Calculated properties

| formula | space group | functional | G [GPa] | Young's modulus of elasticity [GPa] | Poisson's ratio ν | calculated density [g/cm3] | K [GPa] | universal anisotropic index |
|---|---|---|---|---|---|---|---|---|
| NbRuRhGa | I-4m2, No. 119 | r²SCAN | 92.7 | 246 | 0.33 | 10.3 | 238 | 0.58 |
| La3Fe2 | C2/m, No. 12 | r²SCAN | 12.0 | 31.8 | 0.32 | 6.27 | 30.0 | 0.54 |
| V6CoGe | Pm-3, No. 200 | r²SCAN | 95.9 | 248 | 0.29 | 7.07 | 197 | 0.07 |
| Ca3GaSn3 | C2/m, No. 12 | r²SCAN | 19.6 | 51.1 | 0.30 | 4.64 | 43.4 | 1.9 |
| ZrSiTe4 | Cmc21, No. 36 | r2SCAN+rVV10 | 21.0 | 51.0 | 0.21 | 5.95 | 26.5 | 1.1 |
| Nd2(HPO3)3·H2O | P21/c, No. 14 | r²SCAN | 28.8 | 73.7 | 0.28 | 3.82 | 53.3 | 0.51 |
| Sc4ZnC2Bi | P-6m2 | r²SCAN | 49.6 | 126 | 0.27 | 5.54 | 87.9 | 0.27 |
| CuAuS | Cmcm, No. 63 | r²SCAN | 11.4 | 32.3 | 0.42 | 7.86 | 67.3 | 6.2 |
| Al2Te2BrCl | Cm, No. 8 | r2SCAN+rVV10 | 8.0 | 20.1 | 0.26 | 3.68 | 12.5 | 2.4 |
| Rb2O2H2SeCl4 | Cmc21, No. 36 | r²SCAN | 8.3 | 21.0 | 0.27 | 2.94 | 15.3 | 0.32 |
| Y2MgZn3 | P-3m1, No. 164 | r²SCAN | 36.5 | 92.1 | 0.26 | 5.31 | 64.0 | 0.42 |
| Ta4Mo | I4/m, No. 87 | r²SCAN | 72.1 | 194 | 0.35 | 15.5 | 213 | 0.03 |
| CoTe2O5 | Pbcn, No. 60 | r2SCAN+U | 34.4 | 88.5 | 0.29 | 5.57 | 68.7 | 0.55 |
| L21 Cu2ZrAl | - | r²SCAN | 55.3 | 147 | 0.33 | 6.82 | 141 | 0.56 |
| BaZnOS | Pca21 | r²SCAN | 29.4 | 72.3 | 0.23 | 4.93 | 41.7 | 1.9 |
| Na5GaGe2 | P21/m, No. 11 | r²SCAN | 12.4 | 31.3 | 0.26 | 2.61 | 21.3 | 1.4 |
| Ta2GaSb3 | P-4m2 | r²SCAN | 83.4 | 205 | 0.23 | 10.8 | 127 | 0.27 |
| NdNi2Ge2 | I4/mmm, No. 139 | r²SCAN | 54.6 | 143 | 0.31 | 8.11 | 122 | 0.22 |
| Ca2MgIn6 | P-3m1, No. 164 | r²SCAN | 14.4 | 38.9 | 0.35 | 5.54 | 43.7 | 0.24 |
| La2Rh2Si | C2/c, No. 15 | r²SCAN | 21.8 | 60.4 | 0.39 | 7.89 | 86.0 | 2.1 |
| Ag6CrF12 | R-3 | r²SCAN | 12.1 | 34.2 | 0.42 | 5.65 | 67.2 | 0.10 |
| Cr3O8 | Pnnm, No. 58 | r2SCAN+U | 29.9 | 69.5 | 0.16 | 3.08 | 24.7 | 3.8 |
| MgIr | C2/m, No. 12 | r²SCAN | 66.9 | 173 | 0.30 | 11.7 | 139 | 0.77 |
| LaMnRuGe2 | I-4m2, No. 119 | r²SCAN | 64.1 | 161 | 0.25 | 7.76 | 108 | 0.36 |